C3Mg2 [Pnnm], -3.6% biaxial strain in the (001) plane / LDA / min. optical phonon freq. at Γ (imag. as negative): 100.8 cm⁻¹ / average electronic part of the relative permittivity: 5.694 / n_avg (long-wavelength limit, mean over directions): 2.386
AlTi5 [Cmmm] / SevenNet-l3i5 (machine-learned potential) / min. optical phonon freq. at Γ (imag. as negative): 117.4 cm⁻¹
HfMoPt4 [Pmmm] / GGA-PBEsol / min. optical phonon freq. at Γ (imag. as negative): 74.91 cm⁻¹
Al3Fe2Mn [P4/mmm] / PET-OMat-S (machine-learned potential) / min. optical phonon freq. at Γ (imag. as negative): 165.1 cm⁻¹
Ni2PtW [I-4m2] / r²SCAN / min. optical phonon freq. at Γ (imag. as negative): 142.5 cm⁻¹
Cd4SSeTe2 [P3m1] / r²SCAN / min. optical phonon freq. at Γ (imag. as negative): 23.71 cm⁻¹ / average lattice thermal conductivity at 300 K: 3.469 W/(m·K) / κ_ph(300 K) perpendicular to the c axis: 3.684 W/(m·K) / lattice thermal conductivity in the c direction at 300 K: 3.040 W/(m·K) / direction-averaged lattice contribution to the thermal conductivity at 300 K with every element isotopically pure: 3.517 W/(m·K)
Ge2LaNi2Ti [P-3m1] / GGA-PBEsol / min. optical phonon freq. at Γ (imag. as negative): 110.9 cm⁻¹ / phonon-limited basal-plane resistivity at 300 K: 40.49 μΩ-cm / e-ph resistivity at 300 K (I ∥ c): 40.09 μΩ-cm / λ_ep: 0.351 / mean free path of electrons at 300 K: 4.465 nm
Cd2KMg2P3 [R-3m], on the lattice of KMg2Cd2As3 / r²SCAN / min. optical phonon freq. at Γ (imag. as negative): 48.67 cm⁻¹
ZnIn3BiTe4 [P1] / r²SCAN / min. optical phonon freq. at Γ (imag. as negative): 45.45 cm⁻¹
Ag2Cl6Zr [R-3] / PET-MAD-S 1.6+D3(BJ) (machine-learned potential) / min. optical phonon freq. at Γ (imag. as negative): 37.36 cm⁻¹
AgAu3Li4Te4 [C2/m] / r²SCAN (remark: doubtful: it relaxed to a cell whose proportions differ from the given one's by over 8%) / min. optical phonon freq. at Γ (imag. as negative): -25.75 cm⁻¹ / average electronic part of the relative permittivity: 6.779 / n_avg (long-wavelength limit, mean over directions): 2.604
CdHg3Te4 [I-42m], +4.5% shear strain between [001] and [110] / Stillinger-Weber (force field) / min. optical phonon freq. at Γ (imag. as negative): 56.19 cm⁻¹
HfIr [P4/mmm] / GGA-PBEsol / min. optical phonon freq. at Γ (imag. as negative): 128.8 cm⁻¹
Ba2GeMg3 [R-3m] / GGA-PBEsol / min. optical phonon freq. at Γ (imag. as negative): 73.26 cm⁻¹
MgGa2O3Se [P1] / SevenNet-l3i5 (machine-learned potential) / min. optical phonon freq. at Γ (imag. as negative): 114.3 cm⁻¹
AgCuGa2Te3S [Cm], +3% biaxial strain in the (001) plane / BEEF-vdW / min. optical phonon freq. at Γ (imag. as negative): 40.32 cm⁻¹